Calculated properties

DFT (PBEsol) predicts that BiGa$_2$Sb [P4mm, tetragonal] has a near-Fermi-level density of states (DOS, window half-width ≈ 0.4 eV) of 0.331 states/eV per atom and a GaBi–GaSb mixing energy (P4/nmm endmembers as reference) of 1.198 meV atom⁻¹.

DFT (PBE) gives titanium monosilicide [Cmmm, orthorhombic] (under +1.2% of biaxial strain in the (100) plane) a near-Fermi-level density of states (DOS, window half-width ≈ 0.4 eV) of 0.583 states/eV per atom.

GFN1-xTB (tight binding) gives Si$_2$GeC [P$\bar{4}$m2, tetragonal] a near-Fermi-level density of states (DOS, window half-width ≈ 0.4 eV) of 0.112 states/eV per atom and an ω$_{max}$(Γ) of the simulation cell of 490.6 cm⁻¹.

DFT (PBEsol) predicts that VTi$_2$HfO$_8$ [Cmmm, orthorhombic] (remark: doubtful: the average over energy may be far from the value at the Fermi level itself, and can even change the other way) has a near-Fermi-level density of states (DOS, window half-width ≈ 0.4 eV) of 0.275 states/eV per atom.

r2SCAN meta-GGA gives NiCoSi$_4$ [Fddd, orthorhombic] a near-Fermi-level density of states (DOS, window half-width ≈ 0.4 eV) of 0.180 states/eV per atom.

r2SCAN meta-GGA predicts that rock-salt cadmium oxide (remark: doubtful) has a near-Fermi-level density of states (DOS, window half-width ≈ 0.4 eV) of 0.033 states/eV per atom.

WC gives a strontium-on-calcium substitution (Sr$_\text{Ca}$) in Pd$_2$CaGe$_2$ [I4/mmm, tetragonal] (1 in 5) a near-Fermi-level density of states (DOS, window half-width ≈ 0.4 eV) of 0.519 states/eV per atom.

PBE+D3(BJ) predicts that TiZrSe$_2$S$_2$ [P3m1, trigonal] has a near-Fermi-level density of states (DOS, window half-width ≈ 0.4 eV) of 0.239 states/eV per atom.

r2SCAN+rVV10 gives TaSi2C3 [P3m1] a near-Fermi-level density of states (DOS, window half-width ≈ 0.4 eV) of 0.189 states/eV per atom.

DFT-LDA gives TaSeTe [R3m, rhombohedral] (remark: doubtful) a near-Fermi-level density of states (DOS, window half-width ≈ 0.4 eV) of 0.687 states/eV per atom.

DFT-LDA gives Sn$_2$Ag$_3$Li$_3$ [Pmm2, orthorhombic] (under -1% of biaxial strain in the (001) plane (on the ordered crystal's own axes)) a near-Fermi-level density of states (DOS, window half-width ≈ 0.4 eV) of 0.268 states/eV per atom.

DFT-LDA gives Pt$_2$SSe$_3$ [P3m1, trigonal] a near-Fermi-level density of states (DOS, window half-width ≈ 0.4 eV) of 0.250 states/eV per atom.